Pb2ZrNbO6 in Fm-3m by DFT-LDA (remark: doubtful: it includes the strain energy of another functional's geometry) -> ΔE_mix vs. Pm-3m PbNbO3 and Pm-3m PbZrO3 9.141 meV atom⁻¹